Relaxed structures from a DFT study of a Ge vacancy near the interface of HfO2/SiO2 on Si0.5Ge0.5(001) strained to Si

They can include metastable forms and reference structures, such as a clean host or a free molecule. Learned potentials proposed many of the starting structures, and made any amorphous part.

A periodic cell (Ge39H4Hf33O130Si82, charge -2), relaxed in r2SCAN:
288
Lattice="10.8885 0 0 0 10.8885 0 1.0953 -0.3708 38.3968" pbc="T T T"
O 8.302 8.044 0.04
Si 4.018 3.786 0.189
Si 9.444 9.199 0.169
Si 1.579 1.671 0.283
Si 1.951 6.989 0.261
Si 4.017 9.368 0.275
Si 7.46 1.735 0.45
Si 7.193 6.9 0.368
Si 9.088 3.54 0.471
Si 2.801 0.016 1.534
Si 0.18 8.028 1.471
Si 5.618 2.664 1.571
Si 2.995 5.409 1.595
Ge 5.581 8.144 1.569
Si 8.443 10.851 1.594
Ge 0.051 2.714 1.699
Si 8.271 5.332 1.715
Ge 1.513 9.433 2.932
Si 4.227 1.301 2.952
Ge 1.528 4.114 3.012
Si 9.733 6.707 2.974
Ge 6.994 9.518 2.986
Ge 9.724 1.232 3.137
Ge 6.896 3.995 3.11
Ge 4.29 6.749 3.063
Si 8.355 8.08 4.343
Si 2.887 2.661 4.351
Si 0.143 5.404 4.449
Si 2.893 8.126 4.403
Si 5.558 10.827 4.39
Si 8.329 2.633 4.468
Ge 5.593 5.388 4.545
Ge 0.217 10.751 4.501
Ge 6.957 1.248 5.831
Ge 1.582 1.327 5.85
Si 9.691 4.009 5.832
Ge 1.544 6.748 5.822
Ge 9.644 9.403 5.849
Si 4.247 9.458 5.816
Ge 4.149 3.998 5.865
Ge 7.032 6.779 5.872
Ge 5.595 2.65 7.241
Si 11.02 2.645 7.239
Si 8.369 5.36 7.249
Si 5.58 8.099 7.244
Si 2.924 10.815 7.228
Si 2.852 5.395 7.285
Ge 11.041 8.065 7.28
Si 8.315 10.777 7.264
Si 9.666 1.27 8.62
Ge 4.241 1.278 8.668
Ge 1.486 4.011 8.676
Ge 6.978 4.029 8.662
Si 4.242 6.727 8.651
Ge 9.662 6.71 8.725
Ge 6.99 9.379 8.695
Ge 1.538 9.48 8.651
Si 8.314 2.595 10.027
Si 2.916 2.689 10.045
Si 2.897 8.09 10.037
Si 10.971 10.783 10.023
Ge 5.658 -0.064 10.079
Si 5.58 5.372 10.061
Ge 11.004 5.349 10.185
Si 8.313 8.009 10.196
Ge 1.554 1.227 11.313
Ge 4.282 9.428 11.441
Si 4.317 3.97 11.455
Ge 9.527 3.956 11.543
Ge 1.525 6.808 11.522
Si 9.659 9.457 11.511
Ge 6.96 1.343 11.551
Ge 6.98 6.525 11.645
Ge 11.056 2.556 12.736
Si 2.917 -0.04 12.761
Si 3.002 5.416 12.775
Si 8.321 -0.075 12.943
Ge 5.667 8.101 12.931
Si 5.808 2.897 12.966
Si 10.988 8.148 12.951
Si 8.103 4.934 13.277
Ge 1.524 4.085 14.001
Si 4.297 1.382 14.063
Si 9.494 6.728 14.193
Ge 1.683 9.447 14.234
Ge 9.683 1.32 14.321
Ge 4.192 6.802 14.331
Ge 6.984 9.517 14.488
Si 2.663 2.514 15.304
Si 8.723 3.335 15.288
Si 10.945 5.339 15.343
Si 0.568 0.208 15.515
Si 5.06 10.574 15.505
Si 7.988 7.691 15.81
O 1.606 1.414 15.919
Si 3.609 8.666 15.931
O 9.948 4.175 16.026
Si 5.76 6.733 16.121
H 0.87 5.986 16.403
O 7.836 2.815 16.602
O 3.16 3.326 16.646
H 5.451 0.228 16.846
O 4.886 7.928 16.864
O 11.171 10.378 16.977
O 5.688 5.396 17.073
O 2.473 8.739 17.172
O 8.725 7.967 17.317
Si 1.231 9.447 17.912
Si 7.855 2.821 18.221
Si 2.673 3.455 18.169
O 1.137 4.025 18.316
O 10.07 5.936 18.326
Si 5.421 4.739 18.495
Si 9.729 7.511 18.495
O 11.113 8.342 18.558
O 6.468 3.522 18.693
O 9.288 3.453 18.721
O 3.862 4.38 18.823
O 2.773 2.001 18.877
Si 10.554 4.489 18.87
O 7.676 1.398 18.998
O 1.876 10.352 19.112
O 5.926 5.741 19.683
Si 2.104 0.89 19.818
O 8.988 7.724 19.979
O 0.642 1.496 20.231
O 6.79 10.108 20.229
Si 7.629 0.617 20.411
O 10.759 4.693 20.473
O 9.211 0.351 20.753
Si 6.427 5.247 21.136
O 2.99 0.692 21.165
Si 10.463 1.141 21.356
O 7.884 4.612 21.409
Si 9.239 8.03 21.542
Hf 6.085 8.831 21.522
O 7.094 1.314 21.788
O 5.338 4.194 21.768
O 6.426 6.701 21.891
O 10.398 9.01 21.902
O 3.319 5.817 21.973
Hf 9.786 4.536 22.095
O 4.242 8.287 22.234
O 10.08 2.488 22.253
O 9.398 6.639 22.433
O 1.628 7.771 22.427
O 7.895 8.613 22.367
O 2.87 3.223 22.483
Si 3.938 4.42 22.505
O 11.133 0.353 22.617
Si 3.083 7.244 22.674
O 5.52 10.294 22.807
Hf 3.163 1.103 23.063
O 11.343 4.886 23.447
Hf 0.758 9.297 23.401
O 2.657 10.019 23.569
Hf 6.637 0.928 23.701
Hf 7.628 6.671 23.655
O 4.941 1.987 23.826
O 1.63 1.881 24.052
O 6.516 5.038 24.147
O 3.894 4.642 24.167
Hf 10.482 1.597 24.251
O 8.446 2.017 24.272
O 8.907 4.912 24.284
O 3.397 7.248 24.349
O 5.941 7.648 24.414
Hf 4.53 9.239 24.379
Hf 1.888 3.891 24.477
O 11.523 7.887 24.941
O 10.69 -0.237 25.02
Hf 10.475 6.094 25.025
O 8.782 7.507 25.108
O 6.282 10.23 25.126
Hf 7.554 3.643 25.319
Hf 5.09 5.963 25.307
O 3.761 0.395 25.359
O 11.036 3.128 25.564
O 6.617 1.727 25.793
O 1.423 5.539 25.771
Hf 4.589 2.234 25.983
O 2.765 3.061 26.201
O 5.635 4.052 26.263
Hf 2.212 7.375 26.297
O 3.768 8.832 26.297
O 6.754 6.31 26.652
O 3.802 6.075 26.818
O 8.66 9.808 26.812
O 9.844 6.045 26.915
Hf 6.881 -0.187 26.993
O 1.507 0.817 27.146
Hf 8.348 7.624 27.091
Hf 10.581 10.46 27.074
O 8.042 3.789 27.217
O 1.333 9.161 27.166
Hf 3.081 10.52 27.191
O 9.971 1.489 27.324
Hf 0.989 2.757 27.449
O 4.741 0.951 27.64
O 6.526 8.895 27.841
Hf 6.557 4.947 28.208
O 10.015 7.985 28.336
O 1.995 6.953 28.37
O 7.305 1.174 28.458
O 10.434 3.944 28.504
O 2.28 3.839 28.617
Hf 8.923 2.522 28.676
O 4.945 3.726 28.797
Hf 3.426 5.518 28.799
O 8.076 6.196 28.867
Hf 10.007 5.886 29.052
O 5.269 6.445 29.147
O 2.83 9.76 29.165
O 10.677 10.373 29.165
Hf 0.881 8.543 29.28
Hf 5.641 1.91 29.502
O 0.969 1.905 29.649
O 7.344 3.485 29.712
Hf 5.8 8.388 29.675
O 5.456 10.544 29.977
O 3.765 1.545 30.186
O 11.119 6.961 30.415
Hf 2.403 3.011 30.493
O 9.319 1.894 30.568
O 2.941 5.153 30.682
O 7.411 8.235 30.656
Hf 3.647 10.403 30.827
Hf 10.944 0.518 30.881
O 9.581 4.677 31.051
O 4.452 8.513 31.192
O 0.956 9.384 31.19
O 5.892 2.521 31.549
Hf 7.972 3.258 31.703
O 1.986 0.874 31.9
O 1.102 3.71 31.957
Si 7.747 8.418 32.227
Si 10.619 4.516 32.272
O 3.551 3.409 32.361
O 7.112 4.936 32.387
O 9.21 7.855 32.479
Hf 11.201 7.892 32.457
O 9.924 0.104 32.57
O 2.431 7.237 32.565
O 7.505 9.965 32.603
Si 4.87 2.62 32.825
Hf 2.555 5.205 32.766
O 7.852 1.713 32.922
O 11.273 5.833 32.927
O 3.241 9.853 33.005
O 6.547 7.601 33.052
Si 8.452 0.254 33.222
O 4.288 1.133 33.172
O 4.763 5.964 33.236
Si 2.776 0.491 33.295
Hf 4.089 7.971 33.271
O 9.808 3.586 33.367
Si 6.413 5.951 33.399
O 5.458 3.322 34.173
O 11.197 8.721 34.257
O 1.941 0.78 34.606
O 2.489 5.198 34.719
O 8.302 0.062 34.84
O 7.206 5.844 34.817
Si 10.013 3.424 35.039
O 3.453 7.609 35.12
O 11.537 2.872 35.382
O 8.809 2.497 35.548
O 3.508 2.518 35.632
O 9.665 4.906 35.561
O 9.275 7.449 35.558
Si 5.136 2.777 35.704
Si 10.772 8.12 35.695
O 6.222 1.544 35.793
Si 1.979 1.934 35.764
Si 8.508 6.039 35.794
Si 2.479 6.441 35.758
Si 7.836 1.226 35.867
O 11.852 6.958 36.004
O 5.464 3.743 36.971
O 10.832 9.164 36.962
O 1.885 1.21 37.203
O 2.881 5.856 37.214
O 7.897 5.918 37.286
O 8.16 0.755 37.36
H 5.719 9.552 37.428
H 10.632 3.574 37.517
O 3.995 7.881 38.223
O 3.931 2.3 38.381

A periodic cell (Ge39H4Hf33O130Si82, charge -2), relaxed in r2SCAN:
288
Lattice="10.8885 0 0 0 10.8885 0 1.0953 -0.3708 38.3968" pbc="T T T"
O 8.306 8.119 0.009
Si 4.025 3.859 0.175
Si 9.451 9.269 0.153
Si 4.027 9.43 0.241
Si 1.592 1.739 0.279
Si 1.961 7.055 0.263
Si 7.473 1.806 0.449
Si 9.103 3.614 0.447
Si 7.205 6.97 0.354
Si 2.824 0.087 1.504
Si 0.191 8.108 1.454
Ge 5.594 8.221 1.544
Si 8.463 0.037 1.585
Si 5.633 2.749 1.557
Si 3.016 5.486 1.591
Ge 0.066 2.797 1.679
Si 8.296 5.413 1.687
Si 4.241 1.378 2.925
Ge 1.531 9.517 2.903
Ge 1.54 4.194 2.995
Si 9.746 6.79 2.953
Ge 7.005 9.595 2.965
Ge 9.742 1.319 3.119
Ge 6.917 4.093 3.081
Ge 4.31 6.835 3.05
Si 2.904 2.741 4.323
Si 8.372 8.164 4.322
Si 5.573 0.026 4.363
Si 8.345 2.731 4.437
Si 0.161 5.495 4.426
Si 2.907 8.218 4.378
Ge 5.625 5.483 4.527
Ge 0.245 10.84 4.47
Ge 1.603 1.41 5.828
Ge 6.966 1.357 5.786
Ge 4.171 4.081 5.823
Si 9.709 4.103 5.808
Ge 1.556 6.844 5.791
Si 4.265 9.548 5.793
Ge 9.669 9.503 5.812
Ge 7.056 6.876 5.862
Si 2.944 0.018 7.217
Si 8.333 0.009 7.2
Si 11.048 2.74 7.209
Ge 5.619 2.753 7.217
Si 8.392 5.447 7.233
Si 2.908 5.513 7.226
Si 5.601 8.208 7.227
Ge 11.041 8.149 7.252
Si 9.684 1.368 8.58
Ge 1.548 4.121 8.599
Ge 6.93 4.183 8.649
Si 4.33 6.763 8.626
Ge 7.068 9.487 8.636
Ge 1.557 9.559 8.622
Ge 4.256 1.39 8.656
Ge 9.604 6.875 8.71
Ge 5.694 0.013 10.033
Si 10.963 -0.037 9.988
Si 8.306 2.729 9.955
Si 2.974 2.854 10.039
Ge 11.047 5.486 10.048
Si 2.965 8.147 9.96
Si 5.846 5.723 10.154
Si 8.063 7.957 10.228
Ge 1.54 1.373 11.207
Si 9.583 9.467 11.347
Si 4.395 4.229 11.369
Ge 9.483 4.217 11.377
Ge 1.586 6.87 11.433
Ge 4.439 9.371 11.392
Ge 7.03 1.408 11.507
Si 2.974 0.036 12.629
Ge 10.987 2.709 12.684
Ge 7.933 5.797 12.728
Si 3.013 5.525 12.792
Ge 5.999 7.869 12.803
Si 11.006 8.219 12.76
Si 8.349 -0.071 12.875
Si 5.621 2.813 12.86
Ge 1.544 4.116 13.981
Ge 1.595 9.613 14.005
Si 4.251 1.338 14.117
Si 9.632 6.867 14.129
Ge 9.714 1.31 14.229
Si 6.944 4.174 14.273
Ge 4.275 6.899 14.324
Ge 7.034 9.489 14.423
Si 2.625 2.528 15.329
Si 10.849 5.251 15.284
Si 8.659 3.038 15.428
Si 5.061 10.434 15.441
Si 0.542 0.22 15.48
Si 3.27 8.789 15.468
Si 5.861 5.761 15.644
Si 8.253 7.861 15.772
O 1.558 1.428 15.919
O 9.799 4.128 15.937
O 7.075 6.768 16.109
H 0.678 5.916 16.401
O 3.103 3.308 16.696
H 5.328 -0.023 16.849
O 8.104 2.3 16.796
O 11.224 10.292 16.908
O 2.518 8.688 16.98
O 5.158 5.407 17.086
O 8.925 8.089 17.287
Si 1.314 9.374 17.83
Si 2.615 3.376 18.227
Si 7.873 2.735 18.319
O 10.056 5.919 18.349
O 6.473 3.541 18.388
O 1.088 3.97 18.362
Si 5.312 4.66 18.48
Si 9.821 7.515 18.5
O 11.259 8.256 18.541
O 9.251 3.468 18.822
O 2.698 1.899 18.87
Si 10.532 4.486 18.938
O 3.816 4.214 18.965
O 1.989 10.247 19.033
O 7.551 1.46 19.248
O 5.911 5.616 19.659
Si 2.094 0.763 19.819
O 9.053 7.756 19.96
O 0.593 1.288 20.208
O 6.714 10.072 20.308
O 10.769 4.707 20.527
Si 7.579 0.551 20.56
O 9.163 0.245 20.818
Si 6.407 5.19 21.136
O 2.958 0.608 21.184
Si 10.436 1.038 21.382
O 7.86 4.546 21.407
Si 9.235 7.994 21.547
Hf 6.041 8.791 21.613
O 5.32 4.147 21.785
O 7.092 1.237 21.94
O 6.409 6.655 21.864
O 10.39 8.961 21.95
O 3.293 5.765 21.997
Hf 9.759 4.473 22.123
O 10.071 2.419 22.236
O 4.189 8.238 22.227
O 9.365 6.582 22.408
O 7.887 8.563 22.378
O 2.867 3.159 22.498
Si 3.919 4.368 22.521
O 1.588 7.704 22.482
O 11.115 0.295 22.66
Si 3.051 7.191 22.701
O 5.455 10.264 22.887
Hf 3.164 1.045 23.088
O 11.32 4.82 23.47
Hf 0.734 9.246 23.455
O 2.631 9.966 23.608
Hf 7.617 6.632 23.655
Hf 6.613 0.861 23.827
O 4.926 1.951 23.886
O 1.626 1.824 24.072
O 3.873 4.598 24.183
O 6.5 5.006 24.153
Hf 10.471 1.551 24.275
O 8.442 1.984 24.324
O 8.89 4.872 24.286
O 3.381 7.209 24.377
O 5.918 7.614 24.385
Hf 4.484 9.199 24.44
Hf 1.875 3.837 24.499
O 11.498 7.839 24.99
Hf 10.461 6.042 25.051
O 8.763 7.462 25.111
O 10.669 10.611 25.056
O 6.255 10.16 25.205
Hf 7.537 3.61 25.336
Hf 5.073 5.927 25.314
O 3.75 0.34 25.389
O 11.028 3.079 25.585
O 1.41 5.489 25.79
O 6.608 1.682 25.852
Hf 4.568 2.2 26.024
O 2.746 3.02 26.229
O 5.62 4.015 26.267
Hf 2.191 7.325 26.335
O 3.749 8.779 26.35
O 6.733 6.28 26.653
O 3.791 6.029 26.835
O 8.636 9.779 26.843
O 9.824 6.007 26.93
Hf 6.851 -0.23 27.067
Hf 8.332 7.595 27.103
Hf 10.557 10.426 27.112
O 1.489 0.781 27.173
O 8.03 3.765 27.229
O 1.316 9.128 27.194
Hf 3.058 10.481 27.226
O 9.957 1.458 27.359
Hf 0.974 2.721 27.482
O 4.728 0.909 27.673
O 6.523 8.835 27.876
Hf 6.543 4.923 28.217
O 10.006 7.958 28.341
O 1.981 6.915 28.396
O 7.298 1.147 28.505
O 10.423 3.922 28.521
O 2.269 3.805 28.642
Hf 8.91 2.503 28.701
O 4.933 3.696 28.797
Hf 3.416 5.48 28.823
O 8.058 6.181 28.872
Hf 9.99 5.863 29.073
O 5.259 6.406 29.17
O 2.804 9.733 29.195
O 10.653 10.343 29.196
Hf 0.866 8.52 29.305
Hf 5.629 1.893 29.525
O 0.956 1.877 29.666
O 7.332 3.477 29.725
Hf 5.794 8.345 29.707
O 5.446 10.506 29.986
O 3.757 1.521 30.208
O 11.102 6.942 30.431
Hf 2.386 2.982 30.523
O 9.312 1.889 30.592
O 2.933 5.124 30.704
O 7.41 8.215 30.683
Hf 3.642 10.379 30.846
Hf 10.931 0.498 30.909
O 9.568 4.676 31.05
O 4.434 8.486 31.205
O 0.938 9.368 31.212
O 5.874 2.521 31.557
Hf 7.958 3.254 31.721
O 1.975 0.864 31.915
O 1.08 3.694 31.97
Si 10.601 4.509 32.275
Si 7.739 8.407 32.255
O 3.526 3.388 32.389
O 7.098 4.939 32.387
O 9.199 7.84 32.509
Hf 11.192 7.878 32.48
O 9.906 0.104 32.594
O 2.419 7.221 32.578
O 7.494 9.954 32.627
Si 4.858 2.611 32.839
Hf 2.539 5.191 32.79
O 7.825 1.704 32.929
O 11.261 5.819 32.939
O 3.235 9.845 33.013
O 6.526 7.596 33.068
Si 8.433 0.252 33.244
O 4.288 1.118 33.182
Si 2.772 0.484 33.31
O 4.749 5.952 33.253
Hf 4.079 7.958 33.287
O 9.775 3.588 33.362
Si 6.4 5.943 33.412
O 5.461 3.328 34.169
O 11.202 8.738 34.255
O 1.942 0.784 34.619
O 2.471 5.21 34.741
O 7.206 5.845 34.819
O 8.279 0.074 34.861
Si 9.998 3.438 35.039
O 3.439 7.619 35.13
O 11.526 2.883 35.359
O 8.791 2.517 35.545
O 9.664 4.926 35.548
O 9.273 7.474 35.544
O 3.501 2.547 35.616
Si 5.128 2.806 35.708
Si 10.768 8.151 35.697
O 6.206 1.567 35.812
Si 1.974 1.957 35.76
Si 8.51 6.063 35.789
Si 2.462 6.458 35.775
Si 7.82 1.248 35.882
O 11.837 6.98 36.013
O 5.463 3.8 36.948
O 10.837 9.219 36.938
O 1.886 1.254 37.205
O 2.874 5.892 37.231
O 7.905 5.962 37.282
O 8.158 0.794 37.374
H 5.72 9.604 37.384
H 10.645 3.634 37.488
O 4.003 7.94 38.195
O 3.935 2.376 38.36

A periodic cell (Ge39H4Hf33O130Si82, charge -2), relaxed in r2SCAN:
288
Lattice="10.8885 0 0 0 10.8885 0 1.0953 -0.3708 38.3968" pbc="T T T"
O 8.383 7.957 0.036
Si 4.067 3.724 0.187
Si 9.497 9.139 0.177
Si 1.634 1.607 0.27
Si 2.005 6.928 0.256
Si 4.09 9.291 0.274
Si 7.511 1.673 0.442
Si 7.251 6.836 0.372
Si 9.151 3.468 0.468
Si 0.245 7.967 1.467
Si 2.864 10.831 1.517
Si 5.677 2.6 1.565
Si 3.046 5.337 1.586
Ge 5.651 8.074 1.578
Si 8.492 10.782 1.586
Ge 0.117 2.641 1.697
Si 8.331 5.257 1.707
Si 4.299 1.22 2.939
Ge 1.597 9.35 2.927
Ge 1.601 4.03 3.011
Si 9.805 6.625 2.958
Ge 7.07 9.439 2.989
Ge 9.801 1.14 3.124
Ge 6.972 3.909 3.107
Ge 4.37 6.651 3.05
Si 2.967 2.575 4.343
Si 8.435 7.992 4.334
Si 0.214 5.32 4.437
Si 2.983 8.028 4.385
Si 5.635 10.746 4.381
Si 8.411 2.542 4.454
Ge 5.667 5.29 4.546
Ge 0.295 10.659 4.493
Ge 1.672 1.229 5.837
Ge 7.051 1.153 5.817
Si 9.778 3.908 5.817
Ge 1.637 6.647 5.797
Ge 9.736 9.296 5.844
Si 4.341 9.353 5.796
Ge 4.229 3.893 5.874
Ge 7.121 6.68 5.858
Si 0.225 2.545 7.223
Ge 5.69 2.537 7.236
Si 8.469 5.263 7.231
Si 5.674 7.999 7.232
Si 3.013 10.695 7.201
Si 2.921 5.294 7.282
Ge 0.266 7.961 7.263
Si 8.414 10.679 7.251
Ge 4.355 1.115 8.641
Si 9.779 1.161 8.605
Ge 7.075 3.933 8.635
Si 4.31 6.642 8.626
Ge 1.638 9.377 8.648
Ge 1.566 3.894 8.686
Ge 9.815 6.576 8.7
Ge 7.119 9.254 8.676
Si 3.019 2.525 9.985
Si 8.437 2.506 9.982
Si 5.671 5.301 9.999
Si 11.089 10.676 10.032
Si 8.486 7.892 10.141
Si 2.975 7.985 10.052
Ge 5.749 10.64 10.074
Ge 11.079 5.206 10.239
Ge 1.679 1.113 11.333
Si 4.382 3.857 11.332
Ge 7.099 1.191 11.447
Ge 7.136 6.437 11.546
Ge 4.385 9.267 11.5
Si 9.815 9.321 11.523
Ge 9.521 3.853 11.607
Ge 1.64 6.679 11.558
Ge 11.149 2.469 12.706
Si 3.113 -0.083 12.801
Si 5.938 2.793 12.782
Si 3.168 5.268 12.756
Si 8.453 10.72 12.876
Ge 5.808 7.91 12.957
Si 11.078 7.972 13.025
Si 7.739 4.623 13.298
Ge 1.58 4.034 13.97
Si 4.451 1.42 14.12
Ge 5.111 5.843 14.052
Si 9.404 6.62 14.165
Ge 1.855 9.354 14.246
Ge 9.804 1.2 14.287
Ge 7.068 9.493 14.399
Si 8.724 3.176 15.226
Si 2.732 2.529 15.324
Si 10.905 5.251 15.27
Si 0.69 0.132 15.544
Si 5.24 10.601 15.547
Si 8.094 7.838 15.808
O 1.739 1.343 15.881
O 9.942 4.045 15.938
Si 3.594 8.852 15.974
Si 5.049 6.92 16.105
H 0.827 5.871 16.352
O 6.665 7.212 16.376
O 7.855 2.618 16.535
O 3.12 3.344 16.709
H 5.726 0.228 16.866
O 11.267 10.391 17.043
O 8.895 8.142 17.252
O 4.649 5.982 17.395
O 2.662 8.975 17.37
Si 1.285 9.491 18.042
Si 7.655 2.99 18.095
O 6.308 3.906 18.09
Si 2.546 3.399 18.212
O 1.001 3.963 18.308
O 10.032 5.978 18.252
Si 5.099 4.913 18.488
Si 9.784 7.562 18.459
O 11.226 8.283 18.567
O 9.087 3.586 18.65
O 2.621 1.902 18.825
Si 10.43 4.515 18.821
O 3.704 4.239 19.017
O 7.275 1.763 19.118
O 1.734 10.334 19.357
O 5.79 5.719 19.724
Si 2.005 0.922 19.924
O 8.991 7.787 19.916
O 6.647 10.297 20.243
O 11.462 1.593 20.328
Si 7.445 0.836 20.432
O 10.627 4.723 20.425
O 9.057 0.59 20.628
O 2.943 0.803 21.239
Si 6.336 5.319 21.174
Si 10.31 1.258 21.372
O 7.801 4.7 21.43
Si 9.196 8.111 21.485
Hf 6.014 8.969 21.532
O 5.278 4.259 21.84
O 10.363 9.086 21.827
O 6.994 1.442 21.873
O 6.352 6.803 21.872
O 3.27 5.906 21.975
Hf 9.715 4.63 22.087
O 4.175 8.388 22.232
O 9.968 2.596 22.291
O 7.849 8.713 22.297
O 9.335 6.733 22.405
O 1.563 7.85 22.428
O 2.804 3.311 22.538
Si 3.868 4.512 22.541
O 10.885 0.411 22.643
Si 3.022 7.335 22.671
O 5.438 10.399 22.843
Hf 3.119 1.19 23.139
O 11.281 4.971 23.44
Hf 0.668 9.375 23.387
Hf 7.567 6.762 23.629
O 2.557 10.104 23.583
Hf 6.563 1.015 23.775
O 4.886 2.104 23.903
O 1.524 1.936 24.03
O 6.458 5.139 24.143
O 3.811 4.758 24.193
Hf 10.387 1.663 24.281
O 8.364 2.098 24.312
O 8.843 4.994 24.272
O 3.336 7.347 24.348
O 5.885 7.739 24.406
Hf 4.454 9.317 24.389
Hf 1.813 3.958 24.478
O 11.454 7.96 24.929
O 10.631 -0.177 25.04
Hf 10.412 6.166 25.021
O 8.716 7.578 25.1
O 6.217 10.293 25.157
Hf 7.49 3.735 25.323
Hf 5.039 6.055 25.309
O 3.703 0.467 25.361
O 10.975 3.209 25.574
O 1.362 5.613 25.767
O 6.562 1.793 25.851
Hf 4.543 2.309 26.047
O 2.701 3.115 26.19
O 5.579 4.133 26.251
Hf 2.148 7.441 26.287
O 3.717 8.895 26.307
O 6.705 6.362 26.657
O 3.743 6.148 26.815
O 8.602 9.863 26.827
O 9.783 6.103 26.911
Hf 6.813 -0.146 27.026
O 1.456 0.87 27.149
Hf 8.293 7.68 27.093
Hf 10.523 10.511 27.081
O 7.993 3.844 27.22
O 1.276 9.21 27.171
Hf 3.024 10.57 27.205
O 9.923 1.544 27.32
Hf 0.936 2.809 27.448
O 4.701 0.96 27.657
O 6.486 8.917 27.85
Hf 6.507 4.989 28.211
O 9.959 8.032 28.347
O 1.936 7.001 28.368
O 7.273 1.21 28.48
O 10.388 3.996 28.504
O 2.242 3.884 28.608
Hf 8.878 2.573 28.68
O 4.91 3.719 28.757
Hf 3.359 5.574 28.786
O 8.022 6.239 28.873
Hf 9.953 5.934 29.053
O 5.216 6.463 29.146
O 2.778 9.8 29.169
O 10.634 10.419 29.172
Hf 11.715 8.587 29.286
Hf 5.613 1.941 29.517
O 0.939 1.95 29.649
O 7.306 3.532 29.72
Hf 5.772 8.402 29.686
O 5.426 10.554 29.976
O 3.736 1.566 30.19
O 11.077 6.995 30.415
Hf 2.385 3.044 30.483
O 9.29 1.936 30.566
O 2.925 5.179 30.675
O 7.379 8.238 30.67
Hf 3.62 10.421 30.829
Hf 10.919 0.558 30.883
O 9.553 4.705 31.061
O 4.416 8.525 31.187
O 0.919 9.413 31.194
O 5.87 2.544 31.55
Hf 7.949 3.285 31.71
O 1.96 0.893 31.9
O 1.085 3.736 31.946
Si 7.722 8.441 32.237
Si 10.598 4.534 32.273
O 3.533 3.432 32.358
O 7.094 4.965 32.392
O 9.186 7.887 32.493
Hf 11.178 7.913 32.462
O 9.899 0.133 32.562
O 2.409 7.255 32.566
O 7.476 9.994 32.586
Si 4.847 2.637 32.827
Hf 2.534 5.225 32.76
O 7.827 1.737 32.926
O 11.253 5.852 32.926
O 3.22 9.868 32.999
O 6.526 7.628 33.073
Si 8.427 0.276 33.213
O 4.265 1.147 33.16
O 4.749 5.984 33.238
Si 2.754 0.505 33.291
Hf 4.067 7.986 33.278
O 9.805 3.587 33.366
Si 6.398 5.974 33.412
O 5.451 3.323 34.175
O 11.194 8.719 34.267
O 1.93 0.779 34.608
O 2.483 5.19 34.709
O 8.295 0.058 34.826
O 7.201 5.854 34.824
Si 10.017 3.416 35.04
O 3.439 7.606 35.124
O 11.542 2.867 35.384
O 8.817 2.485 35.55
O 3.512 2.514 35.632
O 9.667 4.898 35.557
O 9.276 7.441 35.564
Si 5.142 2.765 35.705
Si 10.777 8.104 35.703
O 6.229 1.532 35.787
Si 1.984 1.927 35.77
Si 8.51 6.03 35.796
Si 2.477 6.425 35.758
Si 7.843 1.213 35.867
O 11.849 6.933 36.002
O 5.487 3.722 36.972
O 10.857 9.139 36.972
O 1.911 1.185 37.2
O 2.894 5.82 37.2
O 8.182 0.721 37.348
O 7.912 5.885 37.29
H 5.803 9.468 37.428
H 10.692 3.506 37.515
O 4.077 7.798 38.216
O 4.001 2.216 38.36
